SnMnNa2S4 (P2/m, No. 10) | r2SCAN+rVV10 | volume 19.9 Å³ per atom
MgBe2As2 (P-3m1) | r2SCANh | volume 15.8 Å³ per atom
SnCs2Te4 (Pnma, No. 62) | r2SCAN+rVV10 | volume 41.5 Å³ per atom
MoGdSr2O6 (P21/c, No. 14) | r2SCAN+U | volume 14.2 Å³ per atom